First-principles data

Compound & Space group & System & Theory & DOS near E_F (about ±0.2 eV) [states/eV per atom] \\
\hline
fcc elemental ruthenium & - & (001) surface plane, 13.1 Å thin film & PBE & 1.314 \\
AlB2-type TiB2 & P6/mmm & (11-20) surface, 6.0 Å film & r²SCAN & 0.403 \\